Calculated properties

low quartz (SiO2), Cr-on-Si substitution, in its lowest form at each charge
functional: DD-r²SCAN
remark: the supercell may bias an open shell's anisotropy; not checked against measurements
rate of change of formation energy with (001) in-plane biaxial tensile strain at charge 0: -23 meV/%
minimum ∂E_form/∂ε over orientations, uniaxial tension along [100] with lateral relaxation, charge state 0: -15 meV/%
strain derivative of the defect formation energy for uniaxial stress along [100] (tensile strain positive), charge state 0, maximum over defect orientations: 1 meV/%

monoclinic HfO2, F-on-O substitution paired with a Ti-on-Hf substitution, in its lowest form at each charge
functional: HSE
remark: the supercell may bias an open shell's anisotropy; not checked against measurements
rate of change of formation energy with (001) in-plane biaxial tensile strain at charge 0: 36 meV/%
∂E_form/∂ε for [100] uniaxial loading with free lateral relaxation, tensile strain positive, charge 0: -1 meV/%

InGaZnO4 (P2/m, No. 10), missing Ga atom paired with a missing O atom, with its cations ordered, in its lowest form at each charge
functional: HSEsol
remark: the supercell may bias an open shell's anisotropy; not checked against measurements
rate of change of formation energy with (001) in-plane biaxial tensile strain at charge 0: -103 meV/%
∂E_form/∂ε for [100] uniaxial loading with free lateral relaxation, tensile strain positive, charge 0: -19 meV/%

beta-Si3N4 (P63/m), Nb on Si's site, in its lowest form at each charge
functional: r²SCAN
remark: the supercell may bias an open shell's anisotropy; not checked against measurements
sensitivity of the defect formation energy to biaxial tensile strain in the (001) plane, charge state -1, electron chemical potential at the VBM: -242 meV/%
strain sensitivity of the defect formation energy under [100] uniaxial tensile stress, signed minimum over orientations (q = -1, Fermi level at VBM): -165 meV/%
formation energy change per unit tensile strain under [100] uniaxial stress, highest value over orientations, q = -1, EF at the valence band maximum: -20 meV/%